Calculations on Ca2CrF6 [P21/c] with r2SCAN+U yield an elastic stiffness constant C44 of 12.5 GPa, an elastic stiffness constant C55 of 19.6 GPa, an elastic stiffness constant C66 of 23.2 GPa, an elastic stiffness constant C15 of -3.9 GPa, an elastic stiffness constant C25 of 1.7 GPa and an elastic stiffness constant C35 of 9.9 GPa. Calculations on rhombohedral GaHf4S8 [R-3m] with r2SCAN yield an absorption cross section per unit volume of a small sphere in water from 400 to 700 nm of 4.4 μm²/μm³ and an absorption cross section per unit volume of a small sphere in water from 700 to 1350 nm of 2.7 μm²/μm³. With r2SCAN+rVV10, we obtain for rhombohedral RbNa2LaCl6 [R3] an E(VB) − E(VB−1) of 0.00 eV. Calculations on tetragonal NbRh2Au [P4/mmm] with r2SCAN yield a d_NN(Nb–Rh) of 2.75 Å and a d_NN(Rh–Au) of 2.75 Å. With r2SCAN+rVV10, we obtain for Cs2H2F [C2/m] an electron effective mass along b of 0.50 m₀, an electron effective mass at 10° from c* of 0.57 m₀ and an electron effective mass in a direction tilted 10 degrees from the a axis of 0.80 m₀. With r2SCAN+rVV10, we obtain for triclinic C8H11Cl2NPtSe [P-1] a conduction-band effective mass of 2.80 m₀. Calculations on tetragonal TaZn2In [P4/mmm] with r2SCAN yield a real relative permittivity (n² − k²) at 633 nm of 12 and an imaginary relative permittivity (2nk) at 633 nm of 17. With r2SCAN, we obtain for CaNiAs2 [P4/nmm] an unscreened Drude plasma energy of 5.08 eV, an unscreened plasma energy (minimum over polarisation directions) of 1.59 eV, an energy of the lowest-lying plasmon of 16.01 eV, a negative of the ratio of the real to the imaginary part of the permittivity at 633 nm of 1.0, a solar absorptivity of the opaque material of 36 % and a daylight transmission at 10 nm thickness of 49 %. Calculations on tetragonal Ba2MgGa4Sn3 [P-4m2] with r2SCAN yield a DOS(E_F) of 0.34 per eV per atom. With r2SCAN, we obtain for orthorhombic Mg5Sn2 [Cmcm] an average volume per atom of 24 Å3/atom. With r2SCAN, we obtain for orthorhombic Co3Ge [Cmcm] a logarithmic derivative of the magnetic moment with respect to volume of 1.33 and a bulk modulus of 188 GPa. Calculations on tetragonal Y2TiPd3Ga4 [P-4m2] with r2SCAN yield a ρ × λ (worst axis) of 22.5 ×10⁻¹⁶ Ω m². With r2SCAN, we obtain for rhombohedral Sc3Ir4Zn [R-3m] a reflectance at 450 nm of 38 %, a reflectance at 550 nm of 51 %, a reflectance at 633 nm of 57 % and a reflectance at 650 nm of 58 %. Calculations on cubic CaIrAs [P213] with r2SCAN yield an unscreened Drude plasma energy of 2.67 eV, an energy of the lowest-lying plasmon of 13.42 eV, a solar absorptivity of the opaque material of 49 %, a daylight transmission at 10 nm thickness of 22 % and an average interband ε₂ between 800 and 2500 nm of 24. Calculations on rhombohedral Y6AtO12 [R-3] with r2SCAN yield a computed E_gap of 0.0 eV. Calculations on monoclinic Y3Ni4In7 [C2/m] with r2SCAN yield a ρ × λ (worst axis) of 36.2 ×10⁻¹⁶ Ω m². With r2SCAN+rVV10, we obtain for rhombohedral BaCaAu4Bi2 [R-3m] a barium 5d density of states at the Fermi energy per eV per barium atom of 0.49, a calcium 3d density of states at the Fermi energy per eV per calcium atom of 0.23, a gold 5d density of states at the Fermi energy per eV per gold atom of 0.081, a bismuth 6s density of states at the Fermi energy per eV per bismuth atom of 0.032 and a bismuth 6p density of states at the Fermi energy per eV per bismuth atom of 0.63. Calculations on orthorhombic Li2CuTaS4 [Pmn21] with r2SCAN yield a d_NN(Ta–S) of 2.28 Å, a d_NN(Cu–S) of 2.30 Å and a d_NN(Li–S) of 2.44 Å. With r2SCAN, we obtain for cubic HfGe [Fm-3m] a mean Bader basin volume V_Bader of Hf of 14.7 Å3 and a mean Bader basin volume V_Bader of Ge of 25.1 Å3. With r2SCAN, we obtain for monoclinic ZrCrZn11 [C2/m] a zirconium 4d density of states at the Fermi energy per eV per zirconium atom of 0.94, a chromium 3d density of states at the Fermi energy per eV per chromium atom of 0.48 and a zinc 3d density of states at the Fermi energy per eV per zinc atom of 0.007. Calculations on monoclinic Rb3RhF6 [C2/m] with r2SCAN yield a rhodium electric field gradient (V_zz) of 0.39 ×10²¹ V/m² and a (V_xx − V_yy)/V_zz at the Rh site of 0.39. Calculations on hexagonal BaSrCu2 [P-6m2] with r2SCAN+rVV10 yield an average Bader charge of Ba of 0.84 e, an average Bader charge of Sr of 0.81 e and an average Bader charge of Cu of -0.83 e. Calculations on LaCu2Ga2 [I4/mmm] with r2SCAN yield an unscreened Drude plasma energy of 5.41 eV, an unscreened plasma energy (minimum over polarisation directions) of 5.12 eV, an energy of the lowest-lying plasmon of 13.56 eV, a negative of the ratio of the real to the imaginary part of the permittivity at 633 nm of 0.69, a solar absorptivity of the opaque material of 38 % and a daylight transmission at 10 nm thickness of 42 %. Calculations on monoclinic HfZr2Ni2Pd2As4 [Pm] with r2SCAN yield a DOS at the Fermi level (SOC included) of 0.13 per eV per atom. With r2SCAN, we obtain for orthorhombic Sr3Pd3Cu2 [Cmcm] an average Bader charge of Sr of 1.32 e, an average Bader charge of Pd of -1.08 e and an average Bader charge of Cu of -0.36 e. Calculations on RhPdGa2 [P4/mmm] with r2SCAN yield a wavelength of the dip in reflectivity of 500 nm and a reflectance at the local minimum of the reflection spectrum of 42 %. Calculations on Cu2ZnOsO6 [C2/c] with r2SCAN+U yield a d_NN(Os–O) of 1.81 Å, a d_NN(Cu–O) of 1.93 Å and a d_NN(Zn–O) of 2.03 Å. With r2SCAN, we obtain for cubic ScHfMo4 [F-43m] a ΔE_f of -0.1 eV atom⁻¹. Calculations on Bi2ZnF12 [P-1] with r2SCAN+rVV10 shifted to the HSE06 gap yield a direct-transition absorption onset at α = 1 × 10⁴ cm⁻¹ of 4.51 eV, a computed absorption onset energy minus bandgap of 0.21 eV, a direct-transition absorption onset at α = 10 × 10⁴ cm⁻¹ of 4.90 eV, a direct-transition absorption coefficient α(589 nm) of 0.00 per μm and a maximum theoretical PV efficiency for a 0.5-micrometer-thick absorber (direct absorption only) of 0.0 %. With r2SCAN, we obtain for triclinic TlPTeO5 [P-1] a Te 5s orbital occupancy per atom of 1.5, an occupied Te 5s band centre relative to the VBM of -8.53 eV, a Te 5p orbital occupancy per atom of 1.9, an occupied Te 5p band centre relative to the VBM of -4.86 eV, an O 2p orbital occupancy per atom of 5.0 and an occupied O 2p band centre relative to the VBM of -3.11 eV. Calculations on trigonal Fe5Co [P-3m1] with r2SCAN yield an absorption cross section per unit volume of a small sphere in water from 400 to 700 nm of 15 μm²/μm³ and an absorption cross section per unit volume of a small sphere in water from 700 to 1350 nm of 5.7 μm²/μm³. With r2SCAN, we obtain for tetragonal Ir5In2Sn5 [I4mm] (remark: metallic, and in good metals electrons carry most of the heat) a ratio of bulk to shear moduli (K/G) of 2.41, a longitudinal speed of sound of 4.40 km/s, a v_t of 2.27 km/s, a Debye velocity of 2.55 km/s, a T_D of 280 K and a theoretical minimum κ_L of 0.68 W m⁻¹ K⁻¹.